Computed values

Compound	Space group	Method	Volume [Å³/atom]
orthorhombic GeNb2Ni2Si	Imma	DFT (PBEsol)	13.7
monoclinic Cd3Te4Zn	Pm	HISS	33.1
tetragonal Rh6VW	P4/mmm	r2SCAN meta-GGA	13.8
tetragonal Ag8HfSc	P4/m	WC	17.3